DFT results

Formula; Space group; System; Method; Remark; CBM effective mass [m₀]
Zn6Te5S; #157; -; r²SCAN; -; 0.15
Ba4SbBr5; #12; -; mBEEF; -; 0.83
RhTeCl; #12; 2D sheet, 1L; rVV10; -; 0.44
ordered Cs2AuAs0.5P0.5; #38; -; PBEsol; -; 0.38
Ga2Te5; #12; -; rVV10; -; 0.40
KRbCdCl2Br2; #63; -; r²SCAN; -; 0.46
Ti4NiPt3Ge4; P-43m; -; HISS; -; 0.95
ScInS2; #194; -; HSEsol; -; 0.40
YTlGeBr6; P312; -; PBEsol; -; 0.89
Sr2GeO4; #139; -; LDA; -; 0.39
AlIn2GaP3Sb; Pm; -; LDA; -; 0.09
BiNbO4; #15; -; LDA; -; 1.07
YMoN3; #11; -; TM; -; 0.92
SrZrO3; Pnma; -; PBEsol; -; 0.68
CaY2O4; #63; -; mBJ; -; 0.92
In2SiS2Se; P-1; sheet, 1 layer; rVV10; -; 0.79
Na2PuCl6; #12; -; PBEsol; doubtful; 6.45
SnSi5N8; F-43m; -; HSE06; -; 0.44
BaPdTe; #109; -; r²SCAN+SOC; -; 0.15
Y5BiSc2O12; P1; -; r²SCAN; -; 1.62
Li3PSSe3; #8; -; vdW-DF-cx; doubtful; 1.07
HfSnS4; #26; 2D sheet, 2-layer stack; rVV10; doubtful: the gap is so narrow that the bands may be inverted; 0.39
BaBi2O6; #162; -; r²SCAN+D4; -; 0.46
ordered Mg0.25Zn0.75Se0.25Te0.75; #25; -; PBEsol+D3(BJ); -; 0.11
CsRbPdSe2; C2/m; -; HSEsol; -; 0.71
Sr2OPo; #129; -; r²SCAN; -; 0.34
CuBSSe; #24; -; SOGGA; doubtful; 0.43
Hf2ZrSe6; #12; 2D sheet, 1L; rev-vdW-DF2; doubtful; 0.34
SnPbTi2O6; #107; -; r²SCAN; doubtful; 1.05
Cs2Rh2SeS3; Cm; -; PBEsol; doubtful; 0.34
AuTlBr4; #12; -; LDA; -; 0.65
PbGeTeO6; #149; -; PBEsol; -; 0.41